sodium manganese fluoride Na2Mn3F12 in No. 146
functional: r²SCAN+U
calculated direct band gap: 1.62 eV

barium cadmium antimonide BaCd2Sb2 in No. 164
functional: HSE06
calculated direct band gap: 0.55 eV

rubidium barium niobium oxide RbBa2Nb3O10 in No. 63
functional: HSE06
calculated direct band gap: 2.96 eV

Li2CdSiO4 in No. 111
functional: r²SCAN
calculated direct band gap: 3.50 eV